Simulation summary

CuGe₃N₄ (Aea2) by r2SCAN+rVV10 => bulk modulus 156 GPa
Hf3Ni3Sb4 (I-43d) by r2SCAN => bulk modulus 134 GPa
SrPbMnUO6 (Pc), temperature: 300 by Boltzmann equation in PET-OMat, on a structure that the potential relaxed and DFT didn't => share of the lattice thermal conductivity that is tunnelling between modes at 300 K by the Boltzmann equation in a learned potential 47.52 %, share of the heat-carrying phonons' scattering that is by four-phonon collisions at 300 K by the Boltzmann equation in a learned potential 12.7 %, free path beyond which half of the heat is carried at 300 K by the Boltzmann equation in a learned potential 1.2 nm, lattice thermal conductivity along a at 300 K by the Boltzmann equation in a learned potential 0.96 W/(m K), lattice thermal conductivity along b at 300 K by the Boltzmann equation in a learned potential 1.07 W/(m K), lattice thermal conductivity along c at 300 K by the Boltzmann equation in a learned potential 1.06 W/(m K)
F₅ORbRu (P1) by optB86b-vdW => net moment 0.0 μB per atom